According to r2SCAN+D3(BJ)-ATM, Cd substituting for V in VPd3 (Pm-3m) (1 in 8) has an electronic DOS in a window of about ±0.4 eV centered on the Fermi energy of 0.861 states/eV per atom, a spin polarisation of the electronic states near the Fermi level of 49.38 % and a largest on-site spin moment of 1.746 μB.
At the MS-B86bl level, magnesium at the chromium position (MgCr) (4-fold site) in Cr<sub>23</sub>C<sub>6</sub> (Fm-3m, #225) (1-in-23 replacement) shows an electronic DOS in a window of about ±0.4 eV centered on the Fermi energy of 0.843 states/eV per atom.
According to HISS, Nb<sub>5</sub>Au<sub>2</sub> (I4/mmm, #139) has an electronic DOS in a window of about ±0.4 eV centered on the Fermi energy of 0.708 states/eV per atom.
According to PBEsol, a neutral native arsenic interstitial (As<sub>i</sub>) in Th3P4-type Pa<sub>3</sub>As<sub>4</sub> (28-site supercell) has an electronic DOS in a window of about ±0.4 eV centered on the Fermi energy of 1.412 states/eV per atom.
At the PBEsol level, Mg<sub>3</sub>ScNi<sub>4</sub> (P4/mmm, #123) (remark: doubtful: the average over energy may be far from the value at the Fermi level itself, and can even change the other way) shows an electronic DOS in a window of about ±0.4 eV centered on the Fermi energy of 0.537 states/eV per atom.
At the PBEsol level, neutral antisite hafnium on the iron sublattice (HfFe) in HfFe<sub>4</sub>Pd (F-43m, #216) (24-site supercell) shows an electronic DOS in a window of about ±0.4 eV centered on the Fermi energy of 1.021 states/eV per atom, a spin polarisation of the electronic states near the Fermi level of -21.42 %, a total spin magnetic moment of the cell of 26.87 μB and a largest on-site spin moment of 1.952 μB.
At the TM level, Pd<sub>7</sub>SnP<sub>2</sub>Te<sub>2</sub> (I4/mmm, #139) shows an electronic DOS in a window of about ±0.4 eV centered on the Fermi energy of 0.397 states/eV per atom.
At the r2SCAN-L level, SrIn6Ga2 (P4/mmm) shows an electronic DOS in a window of about ±0.4 eV centered on the Fermi energy of 0.431 states/eV per atom.